Task: estimate the PBEsol ΔSCF on r2SCAN+rVV10 geometries result for a surface Cu atom (bonded to H and 9 Cu; 0.1 Å above the adsorbate-free surface's top heavy atom) beside intact adsorbed SiH(NMe2)3 on bare (111)-oriented copper surface (at a coverage of 1.14/nm²) (remark: its lab check passed, but had no case like this).
Answer: E_B(Cu 2p3/2) (E_F = 0, calibrated to one experimental line) 932.79 eV and XPS chemical shift of Cu 2p3/2 from the substrate component -0.02 eV